Computed values

| Compound | Space group | System | Functional | Remark | Result | experiment |
|---|---|---|---|---|---|---|
| Ge₆SnTe₈ | R3̄, No. 148 | - | HSE06 | - | calculated energy band gap 0.26 eV | - |
| Ba₅SrMg₄ | P4/mmm, No. 123 | Sn on the Mg site (site 1 of 2), 1-in-16 replacement | r²SCAN+SOC | - | electronic DOS in a window of about ±0.4 eV centered on the Fermi energy 0.990 states/eV per atom | - |
| VZrCN | R3̄m, No. 166 | - | LDA | - | electronic DOS in a window of about ±0.4 eV centered on the Fermi energy 0.495 states/eV per atom | - |
| hcp Ca | P63/mmc | (0001) surface, 9.6 Å film | OFR2 | - | γ_surf 0.50 J m-2 | - |
| (101̄0)-oriented Sr₂Pt₃Zn₆ surface | P6̄2m, No. 189 | film 13.3 angstroms in thickness | r²SCAN+SOC | - | electronic DOS in a window of about ±0.2 eV centered on the Fermi energy 0.403 states/eV per atom | - |
| Cd₂Al₈As₇PS₂ | Pm, No. 6 | - | r2SCAN | - | V/N 23.0 Å³ per atom | - |
| (001)-oriented Y₃Te₂S₂ surface | C2/m, No. 12 | film 14.4 angstroms in thickness | HSEsol | doubtful: it includes the strain energy of another functional's geometry | γ_surf 0.41 J m-2 | - |
| BeHg₃Se₂Te₂ | Pmm2, No. 25 | Sb on the Se site (next to 4 Hg), 1-in-8 replacement | r2SCAN | - | substitution energy 1.11 eV | - |
| M'-YTaO4 | P2/c | Mo substituting for Ta, 1 in 4 | r2SCAN | - | total magnetization of the cell 1 μ_B | - |
| La₃Pt₂In₃ | P6̄2m, No. 189 | Gd on the La site, 1-in-9 replacement | HSE06 | - | electronic DOS in a window of about ±0.4 eV centered on the Fermi energy 0.512 states/eV per atom; spin polarisation of the electronic states near the Fermi level -0.80 %; total magnetization of the cell 7.329 μ_B; largest on-site spin moment 7.134 μ_B | - |
| Fe₅S₄ | I4/m, No. 87 | - | MACE-MPA-0 (machine-learned potential) | - | E_form -0.28 eV per atom | - |
| Ge₂Bi₂Te₅ | R3m, No. 160 | Zn on the Bi site (site 2 of 2), 1-in-8 replacement | r2SCAN | - | calculated largest spacing between adjacent energy levels near the Fermi level 0.569 eV; calculated electronic gap between occupied and empty levels 0.000 eV | - |
| tetrataenite (NiFe) | - | - | PBEsol | - | electronic DOS in a window of about ±0.4 eV centered on the Fermi energy 0.839 states/eV per atom; spin polarisation of the electronic states near the Fermi level -20.41 %; largest on-site spin moment 2.574 μ_B | Fe0.5Ni0.5 (alloy, Fm-3m): ordered moment = 2.6 μB (for Fe, neutron diffraction and magnetometry) |
| Fe8Co2Si | C2/m | (100) surface, 13.7 Å film | PBEsol | - | electronic DOS in a window of about ±0.2 eV centered on the Fermi energy 0.855 states/eV per atom; spin polarisation of the electronic states near the Fermi level -16.51 %; largest on-site spin moment 2.726 μ_B | - |
| RhCo₂ | Fd3̄m, No. 227 | - | r2SCAN | - | electronic DOS in a window of about ±0.4 eV centered on the Fermi energy 0.788 states/eV per atom; spin polarisation of the electronic states near the Fermi level -69.15 %; largest on-site spin moment 2.084 μ_B | - |
| Ti₂Cu₃Al | P6₃/mmc, No. 194 | - | PBEsol | - | C13 88.82 GPa; C33 245.8 GPa; C44 62.38 GPa; largest on-site spin moment 0.991 μ_B; Poisson's ratio (Voigt–Reuss–Hill average) 0.286; longitudinal acoustic velocity (polycrystalline average) 6.129 km s⁻¹ | - |
| CaPb₂Br₆ | - | two-dimensional crystal | r2SCAN | - | E_vac − E_CBM 3.70 eV | - |
| (100)-oriented YCoSi surface | P4/nmm, No. 129 | film 9.8 angstroms in thickness | BEEF-vdW | - | electronic DOS in a window of about ±0.2 eV centered on the Fermi energy 0.623 states/eV per atom | - |
| YSc₂Cu | Cmcm, No. 63 | - | mBEEF | doubtful: it includes the strain energy of another functional's geometry | E_form -0.14 eV per atom | - |
| Hg2Zn3Se2S2Te | Pm | - | PET-OMAD-S (machine-learned potential) | - | bulk modulus B 56 GPa | - |
| InGaSb₂ | P3m1, No. 156 | - | PBEsol | - | V/N 31.6 Å³ per atom | - |
| InBi4Se7 | P-3m1 | neutral Bi vacancy (site 2 of 2), 36-atom cell | rVV10 | doubtful: the average over energy may be far from the value at the Fermi level itself, and can even change the other way | electronic DOS in a window of about ±0.4 eV centered on the Fermi energy 0.497 states/eV per atom | - |
| (100)-oriented CaPtGe surface | Imm2, No. 44 | film 8.6 angstroms in thickness | PBEsol | - | work function Φ 3.65 eV | - |
| (100)-oriented Ga₄GeSb₂Te surface | I4̄2m, No. 121 | film 6.0 angstroms in thickness | PBEsol | - | γ_surf 0.59 J m-2 | - |